{"formula": "gaseous PhPO3H2", "case": "name: phenylphosphonic acid", "xc": "ωB97X-D3(BJ)", "most positive Hirshfeld charge on one CH group [e]": 0.04}